First-principles data

## Sr2CaIn2As4 [C2/m], (110) surface, slab thickness = 8.1 Å
HISS results
electron affinity χ: 3.9 eV

## ZrVI6 [P-31m], Se substituting for I, 1 in 18
r2SCAN+D3(BJ) results
remark: not the ground state
calculated maximum gap around the Fermi energy: 0.412 eV
calculated occupied-unoccupied gap: 0.412 eV

## W2TiMoTe8 [Pmm2], neutral Te vacancy (next to 2 Mo and 1 W), 24-atom cell
HSEsol results
density of states within about 0.4 eV of the Fermi energy: 0.301 states/eV per atom

## Ge6SnSe8, neutral Se vacancy (next to 2 Ge and 1 Sn) in a sheet, 30-atom cell
HSE results
electron affinity χ: 4.3 eV

## Ba3Y2O6 [I4/mmm], (101) surface, 12.8 Å film
GGA-PBEsol results
calculated energy band gap: 2.8 eV

## VFe2Pt9 [P4/mmm]
PET-OMat-S (machine-learned potential) results
mean atomic volume: 15 Å3/atom

## CaIr2Si [I41/amd], neutral vacant Si site (Va_Si), 32-atom host supercell
r²SCAN results
average outward breathing displacement of the defect's nearest neighbours: -0.396 angstrom
maximum atomic displacement in the host lattice: 1.164 angstrom

## V2WMoS8 [P-6m2], neutral Mo antisite on the vanadium site (Mo_V), 36-atom host supercell
HSE03 results
net spin magnetic moment per cell: 4.904 μ_B
maximum spin magnetic moment on a single atom: 1.080 μ_B

## HfZrCS [P-6m2], neutral C interstitial (C_i), 32-atom host supercell
optB88-vdW results
density of states within about 0.4 eV of the Fermi energy: 0.262 states/eV per atom

## TiSiO4 [P63mc]
r²SCAN results
formation energy from the elements: -3.1 eV atom⁻¹

## MgZrSb2 [P-3m1], (10-10) surface, 3.5 Å film
DFT-LDA results
WF: 4.4 eV

## Ti4Fe2As3, slab model of the (010) surface, ~11 Å thick ({10-10} of the parent hexagonal lattice), outermost Ti replaced by Nb
HSE results
density of states within about 0.2 eV of the Fermi energy: 0.228 states/eV per atom
degree of spin polarisation around E_F: -59.46 %
maximum spin magnetic moment on a single atom: 3.032 μ_B

## Ba2PbF6 [Immm], (100) surface, slab thickness = 4.3 Å
HSE results
electron affinity χ: 0.7 eV

## SrRh6SbAs3 [P-6m2], neutral Sb antisite on the Rh site (Sb_Rh) (11-fold site), 33-atom host supercell
HSE results
density of states within about 0.4 eV of the Fermi energy: 0.381 states/eV per atom

## LaPdGe2 [Cmcm]
r2SCAN+D3(BJ) results
mean atomic volume: 21 Å3/atom

## K2PdF3Cl [Amm2], neutral vacant Cl site (Va_Cl), 28-atom host supercell
r²SCAN results
net spin magnetic moment per cell: 1 μ_B
maximum spin magnetic moment on a single atom: 0.670 μ_B

## SrIr2Si2 [I4/mmm]
HSE results
remark: doubtful: it includes the strain energy of another functional's geometry
formation energy from the elements: -1.0 eV atom⁻¹

## BaYCuSe3 [P21/m]
GGA-PBEsol results
calculated energy band gap: 0.5 eV

## CaIrNiP2 [I-4m2], (100) surface, slab thickness = 9.9 Å
r²SCAN results
density of states within about 0.2 eV of the Fermi energy: 0.481 states/eV per atom

## PdAuAg6 [P-6m2], neutral Ag interstitial, 24-atom cell
r²SCAN results
maximum atomic displacement in the host lattice: 0.685 angstrom

## Pb3Sn2S2Se3 [R3m], Bi substituting for S (next to 6 Pb), 1 in 8
GGA-PBEsol results
remark: doubtful
substitutional energy: 2.0 eV

## Au5Cu3 [P4/mmm], (110) surface, 10.0 Å film
v2-sregTM results
density of states within about 0.2 eV of the Fermi energy: 0.283 states/eV per atom

## Y2ScGa2 [P4/mbm]
r2SCAN+SOC results
density of states within about 0.4 eV of the Fermi energy: 0.876 states/eV per atom

## Mg4Sn3 [Immm], (110) surface, slab thickness = 7.9 Å
DFT-LDA results
remark: doubtful: it includes the strain energy of another functional's geometry
surface energy per unit area: 0.6 J/m2